* β-Si3N4 (P63/m), Hf on Si's site next to P on Si's site, charge -3, atom: Hf with 6 N at 1.94 to 2.85 Å, part of the defect: PBEsol ΔSCF on r2SCAN geometries (remark: such values missed their lab check, which had only other elements; the frozen core may make Hf's shifts 10 to 20% too large) Hf 4f core-level shift with respect to Hf_Si in the 0 charge state -1.77 eV
* monoclinic hafnium(IV) oxide (P2₁/c, no. 14), S-In pair (S_{O}–In_{Hf}), charge +3, on the O site with 4 Hf at 2.14 to 2.25 Å, atom: Hf with 6 O at 1.97 to 2.34 Å and 1 S at 2.67 Å, 2.4 Å from the defect: PBEsol ΔSCF on r2SCAN geometries (remark: such values missed their lab check, which had only other elements; the frozen core may make Hf's shifts 10 to 20% too large) Hf 4f binding energy shift with respect to the pristine bulk 0.37 eV
* monoclinic HfO₂(001)/amorphous SiO₂ stack, Hf atom (bonded to 6 O at 2.00 to 2.14 Å; 2.3 Å from the defect's centre; 4.2 Å into the monoclinic HfO2 from the interface) at an O vacancy (charge +2; 2.5 Å into the monoclinic HfO2 from the interface) in a stack: PBEsol ΔSCF on HSE06 geometries (remark: atoms' shifts narrowly missed their lab check; one small model of the interface; the frozen core made Hf's shifts 21% too large in test molecules) Hf 4f BE shift vs. the same atom without the defect 0.27 eV, Hf 4f ΔBE, initial-state part (with defect minus without, same atom) 0.23 eV, final-state relaxation contribution to the Hf 4f BE shift vs. the same atom with no defect 0.04 eV
* Si(110)/SiO₂/HfO₂ stack, Hf atom (bonded to 5 O at 1.97 to 2.22 Å; 2.3 Å from the defect's centre; 1.4 Å into the amorphous HfO2 from the SiO2/HfO2 interface nearest the channel's upper face) at an O vacancy (charge 0; 0.6 Å into the amorphous SiO2 from the SiO2/HfO2 interface nearest the channel's upper face) in a stack: HSE06 ΔSCF (remark: atoms' shifts narrowly missed their lab check; one small model of the interface; a final state kept from drawing electrons into an empty level; the frozen core made Hf's shifts 21% too large in test molecules) Hf 4f chemical shift from the average binding energy in the bulk-like region of the amorphous HfO₂ in the absence of the defect -0.01 eV